Computed values

Task: estimate the rev-vdW-DF2 result for an adlayer of NH3 on Co/Si-terminated CoSi(100) (1.17 nm² cell) (remark: not checked against measurements).
Answer: mean energy of adsorption per adsorbed species at 0.9 nm⁻² (more negative = stronger binding, zero = unbound) -1.23 eV, mean energy of adsorption per adsorbed species at 3.4 nm⁻² (more negative = stronger binding, zero = unbound) -1.04 eV and mean energy of adsorption per adsorbed species at 5.1 nm⁻² (more negative = stronger binding, zero = unbound) -0.93 eV

Q: What does RPBE//rev-vdW-DF2 give for an adlayer of cod on Al/Ir-terminated IrAl(110) (1.02 nm² cell, cod: 1,5-cyclooctadiene) (remark: not checked against measurements)?
A: The mean energy of adsorption per adsorbed species at 1.0 nm⁻² (more negative = stronger binding, zero = unbound) is -0.12 eV, the mean energy of adsorption per adsorbed species at 2.0 nm⁻² (more negative = stronger binding, zero = unbound) is -0.11 eV and the mean energy of adsorption per adsorbed species at 2.9 nm⁻² (more negative = stronger binding, zero = unbound) is 0.33 eV.

Task: estimate the r2SCAN+rVV10//rev-vdW-DF2 result for an adsorbed 1,5-COD layer on Rh(211) (1.07 nm² cell, cod: 1,5-cyclooctadiene) (remark: not checked against measurements; a forced packing, past saturation; the slab's lower magnetic state isn't used).
Answer: mean energy of adsorption per adsorbed species at 3.7 nm⁻² (more negative = stronger binding, zero = unbound) -1.32 eV

Q: What does r2SCAN+rVV10//rev-vdW-DF2 give for an adlayer of chd on Al-terminated RuAl(100) (1.07 nm² cell, chd: 1,3-cyclohexadiene) (remark: not checked against measurements)?
A: The mean energy of adsorption per adsorbed species at 0.9 nm⁻² (more negative = stronger binding, zero = unbound) is -1.69 eV, the mean energy of adsorption per adsorbed species at 1.9 nm⁻² (more negative = stronger binding, zero = unbound) is -1.74 eV and the mean energy of adsorption per adsorbed species at 2.8 nm⁻² (more negative = stronger binding, zero = unbound) is -1.77 eV.

Q: What does optB88-vdW//rev-vdW-DF2 give for NH3 adsorbed on Al-terminated θ-CuAl2(001) (lateral cell area: 1.46 nm²) (remark: not checked against measurements; at best metastable in rev-vdW-DF2; the program warned about an electronic state)?
A: The mean energy of adsorption per adsorbed species at 6.8 nm⁻² (more negative = stronger binding, zero = unbound) is -0.54 eV.

Task: estimate the r2SCAN+rVV10//rev-vdW-DF2 result for AlCl-covered Mo(321) (lateral cell area: 1.11 nm²) (remark: not checked against measurements).
Answer: mean energy of adsorption per adsorbed species at 0.9 nm⁻² (more negative = stronger binding, zero = unbound) -4.20 eV, mean energy of adsorption per adsorbed species at 1.8 nm⁻² (more negative = stronger binding, zero = unbound) -4.21 eV, mean energy of adsorption per adsorbed species at 2.7 nm⁻² (more negative = stronger binding, zero = unbound) -4.21 eV, mean energy of adsorption per adsorbed species at 3.6 nm⁻² (more negative = stronger binding, zero = unbound) -4.20 eV and mean energy of adsorption per adsorbed species at 5.4 nm⁻² (more negative = stronger binding, zero = unbound) -3.85 eV

Task: estimate the rev-vdW-DF2 result for an adlayer of chd on Ru(10-15) (1.69 nm² cell, chd: 1,3-cyclohexadiene) (remark: not checked against measurements; at best metastable in rev-vdW-DF2; a forced packing, past saturation).
Answer: mean energy of adsorption per adsorbed species at 4.1 nm⁻² (more negative = stronger binding, zero = unbound) -1.31 eV

Q: What does rev-vdW-DF2 give for an adlayer of NH3 on Al/Co-terminated CoAl(110) (0.91 nm² cell) (remark: not checked against measurements; a forced packing, past saturation)?
A: The mean energy of adsorption per adsorbed species at 7.7 nm⁻² (more negative = stronger binding, zero = unbound) is -0.41 eV and the mean energy of adsorption per adsorbed species at 8.8 nm⁻² (more negative = stronger binding, zero = unbound) is -0.30 eV.

Q: What does RPBE//rev-vdW-DF2 give for RhAl(110) slab with Al/Rh termination and a PF3 adsorbate layer (lateral cell area: 1.01 nm²) (remark: not checked against measurements; a forced packing, past saturation)?
A: The mean energy of adsorption per adsorbed species at 6.9 nm⁻² (more negative = stronger binding, zero = unbound) is 0.39 eV and the mean energy of adsorption per adsorbed species at 7.9 nm⁻² (more negative = stronger binding, zero = unbound) is 1.24 eV.

Task: estimate the optB88-vdW//rev-vdW-DF2 result for a layer of adsorbed NO on β-Mo2N(001) with mixed Mo/N termination (lateral cell area: 1.08 nm²) (remark: not checked against measurements; the surface itself rearranges).
Answer: mean energy of adsorption per adsorbed species at 13.9 nm⁻² (more negative = stronger binding, zero = unbound) -2.38 eV, mean energy of adsorption per adsorbed species at 14.8 nm⁻² (more negative = stronger binding, zero = unbound) -2.21 eV and mean energy of adsorption per adsorbed species at 16.7 nm⁻² (more negative = stronger binding, zero = unbound) -1.97 eV

Task: estimate the rev-vdW-DF2 result for the CH3 adlayer on the Mo/Si-terminated (110) surface of tetragonal MoSi2 (lateral cell area: 1.25 nm²) (remark: not checked against measurements; the surface itself rearranges; a forced packing, past saturation).
Answer: mean energy of adsorption per adsorbed species at 11.2 nm⁻² (more negative = stronger binding, zero = unbound) -1.56 eV and mean energy of adsorption per adsorbed species at 12.0 nm⁻² (more negative = stronger binding, zero = unbound) -1.36 eV

Q: What does r2SCAN+rVV10//rev-vdW-DF2 give for N(CH3)3-covered Ni(111) (lateral cell area: 0.85 nm²) (remark: not checked against measurements)?
A: The mean energy of adsorption per adsorbed species at 1.2 nm⁻² (more negative = stronger binding, zero = unbound) is -1.29 eV and the mean energy of adsorption per adsorbed species at 2.4 nm⁻² (more negative = stronger binding, zero = unbound) is -1.04 eV.

Q: What does rev-vdW-DF2 give for an adlayer of CH3 on Al-terminated Al3Ti(110) (1.4 nm² cell) (remark: not checked against measurements; the surface itself rearranges; at best metastable in rev-vdW-DF2; may be far too high, as forms that rebuild the surface were set aside)?
A: The mean energy of adsorption per adsorbed species at 11.4 nm⁻² (more negative = stronger binding, zero = unbound) is -1.61 eV, the mean energy of adsorption per adsorbed species at 12.9 nm⁻² (more negative = stronger binding, zero = unbound) is -1.46 eV and the mean energy of adsorption per adsorbed species at 13.6 nm⁻² (more negative = stronger binding, zero = unbound) is -1.41 eV.

Q: What does r2SCAN+rVV10//rev-vdW-DF2 give for the CO adlayer on the N-terminated ε-TaN(10-11) surface (lateral cell area: 1.12 nm²) (remark: not checked against measurements; at best metastable in rev-vdW-DF2; lies above a mixture of thinner and denser layers in rev-vdW-DF2)?
A: The mean energy of adsorption per adsorbed species at 11.6 nm⁻² (more negative = stronger binding, zero = unbound) is -1.13 eV and the mean energy of adsorption per adsorbed species at 12.5 nm⁻² (more negative = stronger binding, zero = unbound) is -1.04 eV.

Q: What does rev-vdW-DF2 give for the C6H6 overlayer on C54 TiSi2(131) (mixed Si/Ti termination, a < b < c) (lateral cell area: 1.84 nm²) (remark: not checked against measurements)?
A: The mean energy of adsorption per adsorbed species at 0.5 nm⁻² (more negative = stronger binding, zero = unbound) is -1.47 eV, the mean energy of adsorption per adsorbed species at 1.1 nm⁻² (more negative = stronger binding, zero = unbound) is -1.45 eV, the mean energy of adsorption per adsorbed species at 1.6 nm⁻² (more negative = stronger binding, zero = unbound) is -1.23 eV, the mean energy of adsorption per adsorbed species at 2.2 nm⁻² (more negative = stronger binding, zero = unbound) is -1.09 eV and the mean energy of adsorption per adsorbed species at 2.7 nm⁻² (more negative = stronger binding, zero = unbound) is -0.99 eV.

Q: What does optB88-vdW//rev-vdW-DF2 give for NO-covered Ir(111) (lateral cell area: 1.03 nm²)?
A: The mean energy of adsorption per adsorbed species at 1.0 nm⁻² (more negative = stronger binding, zero = unbound) is -2.15 eV, the mean energy of adsorption per adsorbed species at 3.9 nm⁻² (more negative = stronger binding, zero = unbound) is -2.08 eV, the mean energy of adsorption per adsorbed species at 5.8 nm⁻² (more negative = stronger binding, zero = unbound) is -2.07 eV, the mean energy of adsorption per adsorbed species at 7.8 nm⁻² (more negative = stronger binding, zero = unbound) is -2.05 eV, the mean energy of adsorption per adsorbed species at 9.7 nm⁻² (more negative = stronger binding, zero = unbound) is -2.02 eV and the mean energy of adsorption per adsorbed species at 11.6 nm⁻² (more negative = stronger binding, zero = unbound) is -1.99 eV.

Task: estimate the RPBE//rev-vdW-DF2 result for the NO overlayer on ZrSi2(021) (Si termination, c < a < b) (lateral cell area: 0.92 nm²) (remark: not checked against measurements; the surface itself rearranges; at best metastable in rev-vdW-DF2).
Answer: mean energy of adsorption per adsorbed species at 2.2 nm⁻² (more negative = stronger binding, zero = unbound) -1.88 eV, mean energy of adsorption per adsorbed species at 7.6 nm⁻² (more negative = stronger binding, zero = unbound) -1.63 eV and mean energy of adsorption per adsorbed species at 10.9 nm⁻² (more negative = stronger binding, zero = unbound) -1.41 eV

Task: estimate the rev-vdW-DF2 result for NH3-covered W(110) (lateral cell area: 1.14 nm²).
Answer: mean energy of adsorption per adsorbed species at 0.9 nm⁻² (more negative = stronger binding, zero = unbound) -1.21 eV, mean energy of adsorption per adsorbed species at 3.5 nm⁻² (more negative = stronger binding, zero = unbound) -1.06 eV, mean energy of adsorption per adsorbed species at 5.3 nm⁻² (more negative = stronger binding, zero = unbound) -0.89 eV and mean energy of adsorption per adsorbed species at 7.0 nm⁻² (more negative = stronger binding, zero = unbound) -0.76 eV

Q: What does rev-vdW-DF2 give for CH3 adlayer on the Si-terminated WSi2(112) surface (tetragonal phase) (lateral cell area: 1.24 nm²) (remark: not checked against measurements; the surface itself rearranges; at best metastable in rev-vdW-DF2; a forced packing, past saturation)?
A: The mean energy of adsorption per adsorbed species at 12.9 nm⁻² (more negative = stronger binding, zero = unbound) is -1.45 eV and the mean energy of adsorption per adsorbed species at 13.7 nm⁻² (more negative = stronger binding, zero = unbound) is -1.25 eV.

Task: estimate the r2SCAN+rVV10//rev-vdW-DF2 result for the CO* adlayer on Sc–Si-terminated ScSi(010) (axis lengths c < a < b) (lateral cell area: 1.16 nm²) (remark: not checked against measurements).
Answer: mean energy of adsorption per adsorbed species at 0.9 nm⁻² (more negative = stronger binding, zero = unbound) -1.74 eV, mean energy of adsorption per adsorbed species at 3.4 nm⁻² (more negative = stronger binding, zero = unbound) -1.76 eV, mean energy of adsorption per adsorbed species at 4.3 nm⁻² (more negative = stronger binding, zero = unbound) -1.58 eV, mean energy of adsorption per adsorbed species at 5.2 nm⁻² (more negative = stronger binding, zero = unbound) -1.48 eV, mean energy of adsorption per adsorbed species at 6.9 nm⁻² (more negative = stronger binding, zero = unbound) -1.35 eV and mean energy of adsorption per adsorbed species at 8.6 nm⁻² (more negative = stronger binding, zero = unbound) -1.22 eV

Task: estimate the rev-vdW-DF2 result for an adlayer of PF3 on Si-terminated IrSi(011) (axes b < a < c) (lateral cell area: 1.57 nm²) (remark: not checked against measurements).
Answer: mean energy of adsorption per adsorbed species at 4.4 nm⁻² (more negative = stronger binding, zero = unbound) -1.15 eV and mean energy of adsorption per adsorbed species at 5.1 nm⁻² (more negative = stronger binding, zero = unbound) -1.10 eV

Task: estimate the r2SCAN+rVV10//rev-vdW-DF2 result for NiAl(110) slab with Al/Ni termination and an AlF adsorbate layer (lateral cell area: 0.94 nm²) (remark: not checked against measurements).
Answer: mean energy of adsorption per adsorbed species at 1.1 nm⁻² (more negative = stronger binding, zero = unbound) -2.72 eV, mean energy of adsorption per adsorbed species at 8.5 nm⁻² (more negative = stronger binding, zero = unbound) -3.00 eV, mean energy of adsorption per adsorbed species at 9.6 nm⁻² (more negative = stronger binding, zero = unbound) -2.99 eV and mean energy of adsorption per adsorbed species at 10.7 nm⁻² (more negative = stronger binding, zero = unbound) -2.96 eV

Task: estimate the rev-vdW-DF2 result for an adlayer of NO on Si-terminated CoSi2(111) (1.12 nm² cell) (remark: not checked against measurements; the surface itself rearranges; at best metastable in rev-vdW-DF2).
Answer: mean energy of adsorption per adsorbed species at 8.1 nm⁻² (more negative = stronger binding, zero = unbound) -2.06 eV

Q: What does rev-vdW-DF2 give for an adlayer of NO on Si-terminated TaSi2(10-12) (1.53 nm² cell) (remark: not checked against measurements; the surface itself rearranges; at best metastable in rev-vdW-DF2; a forced packing, past saturation)?
A: The mean energy of adsorption per adsorbed species at 10.5 nm⁻² (more negative = stronger binding, zero = unbound) is -1.88 eV.

Q: What does RPBE//rev-vdW-DF2 give for CO-covered Pt(111) (lateral cell area: 1.29 nm²)?
A: The mean energy of adsorption per adsorbed species at 0.8 nm⁻² (more negative = stronger binding, zero = unbound) is -1.41 eV, the mean energy of adsorption per adsorbed species at 2.3 nm⁻² (more negative = stronger binding, zero = unbound) is -1.36 eV, the mean energy of adsorption per adsorbed species at 4.7 nm⁻² (more negative = stronger binding, zero = unbound) is -1.31 eV, the mean energy of adsorption per adsorbed species at 7.0 nm⁻² (more negative = stronger binding, zero = unbound) is -1.25 eV, the mean energy of adsorption per adsorbed species at 9.3 nm⁻² (more negative = stronger binding, zero = unbound) is -1.10 eV and the mean energy of adsorption per adsorbed species at 11.7 nm⁻² (more negative = stronger binding, zero = unbound) is -0.83 eV.

Task: estimate the rev-vdW-DF2 result for TiN(100) slab with N/Ti termination and a CH3 adsorbate layer (lateral cell area: 1.07 nm²) (remark: not checked against measurements).
Answer: mean energy of adsorption per adsorbed species at 0.9 nm⁻² (more negative = stronger binding, zero = unbound) -1.82 eV, mean energy of adsorption per adsorbed species at 2.8 nm⁻² (more negative = stronger binding, zero = unbound) -1.81 eV, mean energy of adsorption per adsorbed species at 5.6 nm⁻² (more negative = stronger binding, zero = unbound) -1.77 eV, mean energy of adsorption per adsorbed species at 6.5 nm⁻² (more negative = stronger binding, zero = unbound) -1.72 eV, mean energy of adsorption per adsorbed species at 7.5 nm⁻² (more negative = stronger binding, zero = unbound) -1.66 eV and mean energy of adsorption per adsorbed species at 8.4 nm⁻² (more negative = stronger binding, zero = unbound) -1.57 eV

Q: What does rev-vdW-DF2 give for an adlayer of cod on Si-terminated PtSi(011) (axes b < a < c) (1.58 nm² cell, cod: 1,5-cyclooctadiene) (remark: not checked against measurements; the surface itself rearranges; a forced packing, past saturation)?
A: The mean energy of adsorption per adsorbed species at 4.4 nm⁻² (more negative = stronger binding, zero = unbound) is 0.15 eV.

Q: What does optB88-vdW//rev-vdW-DF2 give for the NH3 adlayer on the Si-terminated NiSi2(111) surface (lateral cell area: 1.15 nm²) (remark: not checked against measurements)?
A: The mean energy of adsorption per adsorbed species at 0.9 nm⁻² (more negative = stronger binding, zero = unbound) is -0.75 eV, the mean energy of adsorption per adsorbed species at 3.5 nm⁻² (more negative = stronger binding, zero = unbound) is -0.52 eV, the mean energy of adsorption per adsorbed species at 4.3 nm⁻² (more negative = stronger binding, zero = unbound) is -0.42 eV and the mean energy of adsorption per adsorbed species at 5.2 nm⁻² (more negative = stronger binding, zero = unbound) is -0.32 eV.

Q: What does r2SCAN+rVV10//rev-vdW-DF2 give for an overlayer of NO on Si-terminated TiSi(210) (b < c < a setting) (lateral cell area: 0.97 nm²) (remark: not checked against measurements; the surface itself rearranges; at best metastable in rev-vdW-DF2; lies above a mixture of thinner and denser layers in rev-vdW-DF2; may be too high, as it was run without spin)?
A: The mean energy of adsorption per adsorbed species at 8.2 nm⁻² (more negative = stronger binding, zero = unbound) is -2.46 eV.

Task: estimate the rev-vdW-DF2 result for the CO adlayer on the Si-terminated NbSi2(10-12) surface (lateral cell area: 1.53 nm²) (remark: not checked against measurements).
Answer: mean energy of adsorption per adsorbed species at 0.7 nm⁻² (more negative = stronger binding, zero = unbound) -1.41 eV, mean energy of adsorption per adsorbed species at 2.0 nm⁻² (more negative = stronger binding, zero = unbound) -1.36 eV, mean energy of adsorption per adsorbed species at 3.9 nm⁻² (more negative = stronger binding, zero = unbound) -1.32 eV, mean energy of adsorption per adsorbed species at 5.9 nm⁻² (more negative = stronger binding, zero = unbound) -1.27 eV, mean energy of adsorption per adsorbed species at 6.5 nm⁻² (more negative = stronger binding, zero = unbound) -1.18 eV and mean energy of adsorption per adsorbed species at 7.8 nm⁻² (more negative = stronger binding, zero = unbound) -1.06 eV

Q: What does optB88-vdW//rev-vdW-DF2 give for an adlayer of C6H6 on Al-terminated γ-TiAl(110) (1.37 nm² cell) (remark: not checked against measurements)?
A: The mean energy of adsorption per adsorbed species at 0.7 nm⁻² (more negative = stronger binding, zero = unbound) is -0.56 eV, the mean energy of adsorption per adsorbed species at 1.5 nm⁻² (more negative = stronger binding, zero = unbound) is -0.58 eV, the mean energy of adsorption per adsorbed species at 2.2 nm⁻² (more negative = stronger binding, zero = unbound) is -0.58 eV and the mean energy of adsorption per adsorbed species at 2.9 nm⁻² (more negative = stronger binding, zero = unbound) is -0.62 eV.